First-principles data

amorphous InGaZnO4 of low density (5.53 g/cm³), O atom (neighbours Ga at 1.98 Å (which has 4 O), Zn at 2.01 Å (4 O), In at 2.09 Å (5 O), Zn at 2.22 Å (5 O); 2.31 Å from the defect) at an O vacancy holding one H (charge -1; as H on metal; the missing O was bonded to 2 In and 1 Ga; nearest metals In at 1.4 Å, In at 2.1 Å, Ga at 2.7 Å, Ga at 3.2 Å and Zn at 3.2 Å) by r2SCAN meta-GGA (remark: not checked against measurements; a learned potential made the glass; it may ionize in a larger cell; metals trap two of the electrons, and in HSE06 such forms are almost never as stable as charge +1; without the cell's charged background, about 0.2 eV higher per unit of positive charge; with the core hole its sign may differ) → initial-state O 1s core-level binding energy shift relative to the O average in the defect-free film -0.28 eV, initial-state contribution to the O 1s binding energy shift, referenced to the same atom with no defect present -0.47 eV